Calculated properties

DFT-PBE run on Al4PBi2Sb (P3m1, trigonal) finished: DOS near E_F (about ±0.2 eV) = 0.052 states/eV per atom
DFT-PBEsol run on (10-10) YSc2N3 surface (P-3m1, trigonal), t_film = 8.5 Å finished: DOS near E_F (about ±0.2 eV) = 0.359 states/eV per atom
DFT-PBEsol run on nickel trialuminide (NiAl3) (R-3m, rhombohedral), (11-20) surface plane, t_film = 5.6 Å finished: DOS near E_F (about ±0.2 eV) = 0.466 states/eV per atom
DFT-PBEsol run on (110) monoclinic trinickel tetraselenide surface, t_film = 6.9 Å finished: DOS near E_F (about ±0.2 eV) = 0.541 states/eV per atom
DFT-PBEsol run on WPt3 (I4/mmm), (100) surface, 7.8 Å film finished: DOS near E_F (about ±0.2 eV) = 0.634 states/eV per atom
DFT (LDA) run on (110) Li2AuGa surface (F-43m, cubic), t_film = 4.4 Å finished: DOS near E_F (about ±0.2 eV) = 0.226 states/eV per atom
DFT-r2SCAN run on Co3Cu2 (Immm) finished: DOS near E_F (about ±0.2 eV) = 0.873 states/eV per atom, spin polarization around the Fermi energy = -66.51 %, max. atomic spin moment m_s = 1.900 Bohr magnetons
LDA (VWN) run on gold (Au), (001)-oriented slab, thickness ~12 Å, Ta replacing the outermost Au atoms finished: DOS near E_F (about ±0.2 eV) = 1.237 states/eV per atom
DFT-PBEsol run on MnP-type PdSi (Pnma) finished: DOS near E_F (about ±0.2 eV) = 0.277 states/eV per atom
DFT-PBE run on (10-10) epsilon-tantalum nitride surface (P-62m, hexagonal), t_film = 6.0 Å finished: DOS near E_F (about ±0.2 eV) = 0.564 states/eV per atom
DFT-PBE run on (100) TaW surface (Cmmm, orthorhombic), t_film = 9.6 Å finished: DOS near E_F (about ±0.2 eV) = 1.215 states/eV per atom
DFT-PBE run on scandium monogermanide (ScGe) (Cmcm, orthorhombic), (110) surface plane, t_film = 11.1 Å finished: DOS near E_F (about ±0.2 eV) = 0.573 states/eV per atom
DFT-PBE run on Zr2CO (R-3m, rhombohedral) finished: DOS near E_F (about ±0.2 eV) = 0.298 states/eV per atom, average Fermi velocity = 6.549 10⁵ m/s
DFT-PBE run on KIn2Ga2 (I4/mmm) finished: DOS near E_F (about ±0.2 eV) = 0.269 states/eV per atom
DFT-r2SCAN run on NiSb2 (Pnnm), (010) surface, 15.7 Å film finished: DOS near E_F (about ±0.2 eV) = 0.442 states/eV per atom
DFT (LDA) run on (111) L12 Pd3Fe surface, t_film = 11.0 Å (remark: doubtful) finished: DOS near E_F (about ±0.2 eV) = 1.013 states/eV per atom, spin polarization around the Fermi energy = -37.21 %
DFT-PBEsol run on NiTe, (11-20) film, about 8 Å thick finished: DOS near E_F (about ±0.2 eV) = 0.642 states/eV per atom
DFT-PBE run on (100) TiNbB2 surface (Pmn21, orthorhombic), t_film = 4.6 Å finished: DOS near E_F (about ±0.2 eV) = 0.762 states/eV per atom
DFT-PBE run on TaRe (Cmmm), (100) surface, 9.4 Å film finished: DOS near E_F (about ±0.2 eV) = 0.862 states/eV per atom
vdW-DF-cx run on NbSSe (R3m, rhombohedral), nanosheet, 3-layer-thick film finished: DOS near E_F (about ±0.2 eV) = 0.912 states/eV per atom
revPBE run on (110) OsRhAl2 surface (Fm-3m, cubic), t_film = 16.9 Å (remark: doubtful) finished: DOS near E_F (about ±0.2 eV) = 0.444 states/eV per atom
optB88-vdW run on HfTaSe4 (C2/m), sheet, 1 layer finished: DOS near E_F (about ±0.2 eV) = 0.375 states/eV per atom
r²SCAN+rVV10 run on FeI2 (P-3m1), sheet, 4 layers finished: DOS near E_F (about ±0.2 eV) = 0.886 states/eV per atom, spin polarization around the Fermi energy = -100 %, max. atomic spin moment m_s = 3.506 Bohr magnetons
DFT-PBEsol run on (100) Li2AgF6 surface (P42/mnm, tetragonal), t_film = 4.7 Å finished: DOS near E_F (about ±0.2 eV) = 0.625 states/eV per atom
rev-vdW-DF2 run on TiTaRu2 (P4/mmm, tetragonal) finished: DOS near E_F (about ±0.2 eV) = 0.944 states/eV per atom, average Fermi velocity = 2.857 10⁵ m/s
DFT-PBEsol run on nickel monoaluminide (NiAl), (110)-oriented slab, thickness: approx. 8 Å finished: DOS near E_F (about ±0.2 eV) = 0.526 states/eV per atom
DFT-r2SCAN run on Sc2Al (P63/mmc), (10-10) surface, 8.4 Å film finished: DOS near E_F (about ±0.2 eV) = 0.733 states/eV per atom
PBE+D3(BJ) run on sulfur (S) (Cmmm, orthorhombic), (001) surface plane, t_film = 7.7 Å finished: DOS near E_F (about ±0.2 eV) = 0.476 states/eV per atom
PW91 run on (001) rock-salt scandium nitride surface (Fm-3m, cubic), t_film = 11.2 Å finished: DOS near E_F (about ±0.2 eV) = 0.016 states/eV per atom
DFT-PBE run on (100) CoCu surface (C2/m, monoclinic), t_film = 12.3 Å finished: DOS near E_F (about ±0.2 eV) = 0.904 states/eV per atom, spin polarization around the Fermi energy = -60.63 %, max. atomic spin moment m_s = 1.717 Bohr magnetons
DFT-PBE run on rock-salt ZrN (Fm-3m) finished: DOS near E_F (about ±0.2 eV) = 0.327 states/eV per atom, average Fermi velocity = 10.34 10⁵ m/s
DFT (LDA) run on (001) Sc2AlAs3 surface (Immm, orthorhombic), t_film = 11.5 Å (remark: doubtful) finished: DOS near E_F (about ±0.2 eV) = 0.106 states/eV per atom